Simulation summary

## H:Si(001)-2×1, gain peak (mostly the symmetric B-H stretch of BH2 bonded to two Si) in the infrared difference spectrum (after less before, reacting groups only, field normal to the surface, 20 cm-1 line width) of the step BH3(g) + H* → BH2* + H2(g) (at a surface Si atom), simulation cell of 2.4 nm²
r2SCAN+rVV10 results
remark: the product may have lower forms
harmonic frequency ω: 2464 cm-1

## gaseous SiH(NMe2), name: (dimethylamido)hydridosilicon
B2GP-PLYP-D3(BJ)//ωB97X-D3(BJ) results
remark: not checked against measurements
vertical IE: 8.32 eV
adiabatic ionization energy (AIE): 7.92 eV

## rutile titanium dioxide (P4_2/mnm), vacancy on the O sublattice (VO), charge 0, spin 1, about C1 symmetry, nucleus: O with 3 Ti at 1.87 to 2.03 Å, 2.03 Å from the atom with the most spin, the lower in isotropic coupling's size of 2 such
r2SCAN on HSE06 geometries results
net spin within the atom's Voronoi cell: 0.009 electrons

## cassiterite (tin dioxide), vacancy-H pair (V(Sn)–H(i)), charge -3, atom: Sn with 6 O at 1.95 to 2.16 Å, 3.1 Å from the defect
PBEsol ΔSCF on r2SCAN geometries results
remark: such values missed their lab check, which had only other elements
Sn 3d BE shift vs. pristine crystal: -1.54 eV

## F + Pb system (two neutral atoms in free space), lowest electronic state obtained, classical binary collision, repulsive part of the potential only, energy in the centre-of-mass frame
scalar-relativistic r2SCAN results
remark: not checked against measurements
transport cross-section σtr at E = 100 eV: 3.52 Å²
transport cross-section σtr at E = 300 eV: 2.14 Å²
transport cross-section σtr at E = 1000 eV: 1.10 Å²
transport cross-section σtr at E = 3000 eV: 0.535 Å²

## initially bare AlN(10-10), after replacing 4.3 N per nm² by 3 Cl each, 0.93 nm² cell
r2SCAN+rVV10 results
remark: a rebuilt layer, which a real surface needn't reach
mean Bader charge before the modification, lifted surface Al bonded to 3 Cl of the added atoms: 2.47 e
⟨q_Bader⟩ after modification, lifted surface Al bonded to 3 added Cl: 2.47 e

## gaseous (COF)2, name: oxalyl fluoride
ωB97M-V//ωB97X-D3(BJ) results
vertical IE: 12.51 eV
adiabatic ionization energy (AIE): 12.02 eV
adiabatic electron affinity Eea: 1.49 eV

## YH2⁻ formation by electron attachment to gas-phase YH3 with loss of a neutral hydrogen atom
ωB97M-V//ωB97X-D3(BJ) results
remark: not checked against measurements
thermochemical threshold at 0 K: 2.30 eV

## the gas-phase dissociation Ru(chd)(CO)2⁻ → Ru(CO)2⁻ + chd, chd: 1,3-cyclohexadiene
ωB97M-V//ωB97X-D3(BJ) results
remark: not checked against measurements
dissociation energy at 0 K: 2.64 eV

## hydroxylated m-ZrO2(-111) with 4.5 × 10¹⁴ bridging OH/cm², inhibitor layer of acetylacetone (enol) (bound by Hacac + OH* → C5H7O2* + H2O), supercell area of 1.33 nm²
HSE06-D3(BJ)//r2SCAN+rVV10 results
remark: r2SCAN+rVV10 missed its lab check on layers' densities and losses
saturation coverage θ_sat (filled until no sites remain or further molecules gain over 1.0 eV less than the first): 3.0 molecules per nm²

## wurtzite ZnO (P63mc), Li on Zn's site, in its lowest form at each charge
DFT-r2SCAN results
remark: not checked against measurements
relaxation volume at charge -1, Fermi level at the top of the valence band: -4.1 Å^3
ΔV_rel (q = -1, EF = EC): -5.8 Å^3
strain derivative of the defect formation energy, dE_f/dε, for biaxial tension in the (001) plane, q = -1, EF at the VBM: 45 meV/%
dE^f/dε under [100] uniaxial tension, charge state -1, EF = EV: 12 meV/%

## alpha-Al2O3 (R-3c), interstitial C, in the growth that favours it most, with chemical potentials relative to the elements of 0 eV for C
r2SCAN with HSE06 band edges results
remark: a lower state may be missing; an unsure finite-size correction; not checked against measurements
defect formation energy of the +4 charge state for EF at the valence band edge: -6.43 eV
defect formation energy of the +3 charge state for EF at the valence band edge: -2.19 eV